Zr2Pt2AlBi in I-42d, tetragonal by PBEsol => arithmetic mean of the Voigt and Reuss shear moduli 60.27 GPa, E_VRH 157.6 GPa, C11 207.0 GPa, C12 103.3 GPa, C13 100.8 GPa
Zr2RuGe2(100) slab in P4/mbm, tetragonal, 9.7 Å thick film by r2SCAN+D3(BJ) => theoretical band gap 0.0 eV
HfRhSn in P-62c, hexagonal, neutral interstitial oxygen, 36 atoms per supercell, pure elements as reference by MACE-MPA-0 (machine-learned potential) => energy of formation -3.3 eV
Zr2NiCu in P21/m by r2SCAN+rVV10 => electronic density of states near the Fermi level (within about 0.2 eV) 0.698 states/eV per atom
Pd2Te3(10-10) slab in P-3m1, trigonal, 7.1 Å thick film by PBEsol => surface formation energy 0.5 J/m^2
LaCoC2 in Cc, (010) surface, 13.5 Å film by MACE-MPA-0 (machine-learned potential) => surface formation energy 1.3 J/m^2
Fe5NiB6 in Amm2, orthorhombic by HSE12 => electronic density of states near the Fermi level (within about 0.4 eV) 0.205 states/eV per atom, near-E_F spin polarization -28.71 %, largest on-site spin moment 2.609 μ_B
Ca2ScOsO6(010) slab in P21/c, monoclinic, 8.4 Å thick film by r2SCAN+D3(BJ)-ATM (remark: not the ground state) => net spin moment 0.3 μ_B/atom
LuPtAl in Pnma, (010) surface, 8.7 Å film by r2SCAN => surface formation energy 1.7 J/m^2
TiRu6Si5 in C2/m, monoclinic, neutral ruthenium vacancy (next to 6 Ru, 7 Si and 1 Ti), 36 atoms per supercell, pure elements as reference by PBEsol (remark: doubtful) => energy of formation 2.2 eV
MgLaAg2 in P63/mmc, (10-10) surface, 12.5 Å film by HSE06 => theoretical band gap 0.0 eV
Pt2PdNi3 in P3m1, (11-20) surface, 6.7 Å film by WC => net spin moment 0.5 μ_B/atom